Simulation summary

Calculations on a near-interfacial C_i defect in the SiO2-on-4H-SiC(1-100) structure (0.9 Å into the 4H-SiC from interface 1, bonded to 3 C at charge +2, bonded to 3 C + 1 Si at charge -4) with DFT-HSE06 (remark: one site in one model; the defect moves or rebonds away from this site) yield a total spin moment in charge state -1 of 1 Bohr magnetons, a distance from the C atom to its nearest bonded neighbour, C, charge state -1 of 1.482 Å, an intrinsic atomic orbital charge, C atom, q = -1 of -0.05 e and a maximum Hirshfeld spin moment on a single atom (C), charge state -1 of 0.31 Bohr magnetons.
Calculations on a shorted capacitor of wurtzite Al0.86Sc0.14N (0001) between Pt(111) electrodes (8 cation planes thick, ordered alloy with zigzag chains of the rarer cation, fcc Pt strained to fit the film, abrupt single-domain model) with HSE06 band edges on the r²SCAN+rVV10 line-up (remark: this method missed its lab check) yield an E_C − E_F at the interface that the polarisation points away from of 2.76 eV, an electron SBH at the interface on the head side of the polarization vector of 2.98 eV, a φ_Bp at the interface where P points from the electrode into the film of 2.12 eV and a hole injection barrier at the electrode to which the polarization points of 1.90 eV.
With ωB97X-D3(BJ), we obtain for the gas-phase abstraction Ni(acac)2 + CH3 → Ni(CH3C(O)CHC(CH2)O)(acac) + CH4 (acac: acetylacetonate) a C-H distance (new bond, second product) of 1.10 Å, a Mayer bond order of the new C-H bond in the second product of 1.00 and a q(C) (Hirshfeld, second product) of -0.17 e.
With LAK on r²SCAN geometries, we obtain for a Ga atom (bonded to 4 O; 2.83 Å from the defect) at an O vacancy (charge +2; the missing O was bonded to 1 In and 2 Ga; nearest metals In at 2.5 Å, Ga at 2.6 Å, Ga at 2.8 Å, Zn at 3.3 Å and Zn at 3.3 Å) in amorphous InGaZnO4 of low density (4.75 g/cm³) (remark: such values missed their lab check; a learned potential made the glass) a ⁷¹Ga C_Q of -24.4 MHz.
With RPBE//rev-vdW-DF2, we obtain for the reaction Rh(cyclo[CH2CH2CHCHCH2CHCHCH])(EtCp)* → Rh(EtCp)* + cyclo[CH2CH2CHCHCH2CHCHCH]* on Rh(211) (remark: close to its periodic image, so may depend on the cell's size; the barrier may be far too high, as the path may not begin at the reactant's lowest pose) a forward barrier E_a,fwd, referenced to the adsorbed reactant of 0.68 eV.
Calculations on tetragonal (P42/nmc) HfO2 with Sn on 12.5% of the cation sites (stress-free, one quasi-random Hf28Sn4O64 cell) with r²SCAN+rVV10 (remark: this method missed its lab check; the tetragonal cell is distorted, and is tetragonal only on average) yield an average low-frequency dielectric constant at constant strain of 40.8, a lowest principal static dielectric constant at constant strain of 17.1, a second-largest principal static permittivity at constant strain of 45.0 and a largest principal low-frequency dielectric constant, clamped (fixed strain) of 60.4.
With LAK on r²SCAN geometries, we obtain for an O atom (bonded to 2 In, 1 Ga and 1 Zn; 3.97 Å from the defect) at an O vacancy holding two H (charge 0; as two H on metals; the missing O was bonded to 1 In and 3 Zn; nearest metals Zn at 1.9 Å, Zn at 1.9 Å, In at 2.1 Å, Zn at 2.2 Å and In at 3.6 Å) in amorphous mixed oxide of indium, gallium and zinc in the atomic proportions 5:1:6 (remark: such values missed their lab check; a learned potential made the glass) a ¹⁷O C_Q of 3.29 MHz.
Calculations on CHCHCHCH(a) → CHCHCHC(a) + H(a) on the Ru(0001) facet with harmonic transition-state theory on optB88-vdW//rev-vdW-DF2 (remark: the same calculation in rev-vdW-DF2 missed its lab check on barriers) yield a decadic logarithm of the forward rate coefficient in s⁻¹ at 200 °C of 11.3, a decadic logarithm of the forward rate coefficient in s⁻¹ at 300 °C of 11.7, a decadic logarithm of the forward rate coefficient in s⁻¹ at 400 °C of 11.9 and a log10 of the backward rate constant in site⁻¹ s⁻¹ at 300 °C and unit coverages of 8.0.
With rev-vdW-DF2, we obtain for CH3C(CH2)NC(CH3)NC(CH2)CH3 dissociation into CH3C(CH2)NC(CH3)NCCH3 and CH2 on the Ni-terminated (100) surface of δ-Ni2Si (lattice axes b < a < c) (remark: not checked against measurements) a ΔE of reaction with adsorbates at infinite separation of 1.23 eV.
Calculations on H2 adsorbed on a full inhibitor layer of trimethoxy(propyl)silane (bound by Si(nPr)(OMe)3 → SiC5H13O2* + CH2O* + ½ H2; 2.0 per nm²) on bare W(110) (1.48 nm² cell, gas at 10 Pa) with transition-state theory on r²SCAN+rVV10 (remark: this method missed its lab check on layers' densities and losses; the reference surface relaxed to a lower form) yield a log10 of the equilibrium fractional coverage of the molecular (non-dissociated) precursor state at 250 °C, ignoring its reactions of -6.8.
With a collision-limit estimate on ωB97M(2)//PBE0-D3(BJ) with Lindemann falloff, we obtain for the gas-phase reaction HfBr3 → HfBr2 + Br (remark: not checked against measurements) a log10 of the upper limit to the rate constant in s⁻¹ at 300 °C in 100 Pa of N2 of -25.3.
Calculations on gaseous RhCp(OH2) (name: aqua(cyclopentadienyl)rhodium) with binary-encounter-Bethe (BEB) theory on Hartree-Fock orbitals with an ωB97M-V threshold (remark: not checked against measurements; Hartree-Fock's electronic state may differ from DFT's) yield a σ_max (total electron-impact ionization) of 20.4 Å² and a position of the maximum in the electron ionisation cross-section of 74 eV.